{"compound": "WMnFeAl", "space_group": "F-43m", "system": "neutral Mn_W defect, 32-atom cell, from the pure elements", "method": "DFT-PBEsol", "defect formation energy [eV]": 0.43}
{"compound": "Ba2Mg2Au2Si3Ge", "space_group": "C2", "method": "DFT-r2SCAN", "density of states within about 0.4 eV of the Fermi level [states/eV per atom]": 0.277, "energy of mixing from BaMgAuSi2 and BaMgAuGe2 in the I-4m2 structure [meV/atom]": -3.007}
{"compound": "filled β-Mn-type Mo3Ni2N", "system": "O_N defect, 1 in 4", "method": "DFT-PBEsol", "remark": "doubtful: the average over energy may be far from the value at the Fermi level itself, and can even change the other way", "density of states within about 0.4 eV of the Fermi level [states/eV per atom]": 0.608}
{"compound": "LaZrTe3", "space_group": "C2/m", "system": "neutral v_Te defect (3-fold site), 30-atom cell", "method": "DFT-r2SCAN", "mean outward shift of the defect site's first shell of neighbours [Å]": 0.063, "largest shift of a host atom [Å]": 0.197}
{"compound": "MnPSe4", "space_group": "C2/m", "system": "sheet, 2 layers", "method": "r²SCAN+rVV10", "work function [eV]": 5.37}
{"compound": "CaYIr", "space_group": "F-43m", "method": "PET-MAD-S 1.6+D3(BJ) (machine-learned potential)", "energy of formation [eV/atom]": -0.46}
{"compound": "Fe3Pt2Ni", "space_group": "C2/m", "method": "DFT-PBEsol", "lattice constant a [Å]": 12.88, "lattice constant b [Å]": 2.645, "lattice constant c [Å]": 4.499, "density [g/cm³]": 13.42, "mean distance to the nearest neighbour [Å]": 2.539, "β of the conventional cell [°]": 95.74}
{"compound": "LaCoNi", "space_group": "P-6m2", "system": "neutral N_i defect, 24-atom cell", "method": "DFT-PBEsol", "largest shift of a host atom [Å]": 0.217}
{"compound": "CrAg7", "space_group": "Fm-3m", "system": "neutral Ag vacancy (next to 10 Ag and 2 Cr), 32-atom cell", "method": "DFT-PBEsol", "density of states within about 0.4 eV of the Fermi level [states/eV per atom]": 0.314, "spin polarisation near the Fermi level [%]": -6.45, "net spin moment of the cell [μB]": 17.67, "largest spin moment on one atom [μB]": 3.955}
{"compound": "SnHfSe3", "space_group": "P2_1/m", "system": "2D sheet, 1 layer", "method": "DFT (LDA)", "electron affinity [eV]": 5.05}
{"compound": "Sc5AuAl4", "space_group": "P4/mmm", "system": "(110) surface, 9.5 Å film", "method": "BEEF-vdW", "remark": "doubtful: it includes the strain energy of another functional's geometry", "surface energy [J/m2]": 1.35}
{"compound": "Co3Ni", "space_group": "Pm-3m", "system": "(111) surface, 6.0 Å film", "method": "rev-vdW-DF2", "work function [eV]": 5.37}
{"compound": "(10-10) Ca3IrAl3Si2 surface", "space_group": "P-62m", "system": "5.9 Å film", "method": "HISS+SOC", "work function [eV]": 3.32}
{"compound": "Ti3Sn", "space_group": "Pm-3m", "method": "DFT-r2SCAN", "density of states within about 0.4 eV of the Fermi level [states/eV per atom]": 1.347}
{"compound": "(11-20) Hf2CSe surface", "space_group": "R3m", "system": "5.1 Å film", "method": "DFT-r2SCAN", "ionization energy [eV]": 3.72}
{"compound": "BaTeSe2", "space_group": "C2/c", "method": "DFT-HSE06", "mean electron mass [m_e]": 0.22}
{"compound": "Rb3CrF6", "space_group": "Fm-3m", "method": "DFT-HSE06", "lattice constant a [Å]": 9.099, "density [g/cm³]": 3.724, "mean distance to the nearest neighbour [Å]": 2.249, "mean distance from Rb to its 6 nearest neighbours [Å]": 3.038, "experimental value": "a = 9.03 Å (cubic high-temperature form)"}
{"compound": "Li2B2S5", "space_group": "Cmcm", "system": "Se_S defect (site 1 of 3), 1 in 30", "method": "DFT-HSE06", "lattice constant a [Å]": 15.93, "lattice constant b [Å]": 6.579, "lattice constant c [Å]": 6.955, "mean distance from the doped site to its 2 nearest neighbours [Å]": 1.938, "change in volume per atom [%]": 0.678}
{"compound": "(010) NbVC surface", "space_group": "Pnma", "system": "8.9 Å film", "method": "vdW-DF3-opt2", "remark": "doubtful: it includes the strain energy of another functional's geometry", "surface energy [J/m2]": 3.30}
{"compound": "L12 Au3Cu", "system": "Hf_Au defect, 16.7% Hf", "method": "DFT-r2SCAN", "remark": "doubtful", "change in volume per atom [%]": 3.119}
{"compound": "wakefieldite (yttrium orthovanadate)", "system": "H_O defect, 1 in 24", "method": "PBEsol+DMFT", "largest lasting moment of a d shell in the paramagnet [μB]": 0.986, "largest instantaneous moment of a d shell [μB]": 1.659}
{"compound": "MnFe2Al3", "system": "thin (101)-oriented layer, about 8 Å thick ({310} on the underlying cubic axes)", "method": "DFT-PBEsol", "remark": "doubtful", "net moment [μB/atom]": 0.74}
{"compound": "Y2Rh2Au", "space_group": "P4/mbm", "method": "DFT-r2SCAN", "volume [Å³/atom]": 20.1}
{"compound": "RuIr2Co2", "space_group": "P-3m1", "method": "DFT-PBEsol", "density of states within about 0.2 eV of the Fermi level [states/eV per atom]": 0.933, "spin polarisation near the Fermi level [%]": -11.57, "largest spin moment on one atom [μB]": 1.620}
{"compound": "W3MoS6Se2", "space_group": "P-6m2", "system": "neutral Se_S defect (site 3 of 3), 36-atom cell, from the pure elements", "method": "DFT-HSE06", "remark": "doubtful: it includes the strain energy of another functional's geometry", "defect formation energy [eV]": 0.26}
{"compound": "Pt8PdAl2", "space_group": "C2/m", "method": "DFT-r2SCAN", "lattice constant a [Å]": 14.01, "lattice constant b [Å]": 3.918, "lattice constant c [Å]": 6.264, "density [g/cm³]": 17.41, "mean distance to the nearest neighbour [Å]": 2.619, "β of the conventional cell [°]": 107.2}
{"compound": "W2Co3Pt4", "space_group": "C2/m", "method": "HSEsol", "net moment [μB/atom]": 0.48}
{"compound": "thallous phosphate", "space_group": "P6_3", "system": "Si_P defect, 1 in 4", "method": "r²SCAN+SOC", "substitution energy [eV]": 0.96}
{"compound": "Y3Fe7Si2", "space_group": "C2/m", "method": "DFT-HSE06", "density of states within about 0.4 eV of the Fermi level [states/eV per atom]": 0.332, "spin polarisation near the Fermi level [%]": -11.84, "largest spin moment on one atom [μB]": 2.912}
{"compound": "Sc2Ru12P7", "space_group": "P-6", "system": "Cl substituting for P (7-fold site), 1 in 14", "method": "DFT-PBEsol", "density of states within about 0.4 eV of the Fermi level [states/eV per atom]": 0.454}
{"compound": "MnPdCu4", "space_group": "F-43m", "method": "DFT-PBEsol", "density of states within about 0.4 eV of the Fermi level [states/eV per atom]": 0.489, "spin polarisation near the Fermi level [%]": -18.46, "largest spin moment on one atom [μB]": 3.928}
{"compound": "gallium(I) tetrachloroaluminate", "space_group": "P2_1/c", "system": "Se_Cl defect (site 2 of 4), 1 in 16", "method": "GW (G0W0@r²SCAN)", "calculated widest gap near the Fermi level [eV]": 2.546, "calculated gap between filled and empty levels [eV]": 2.284}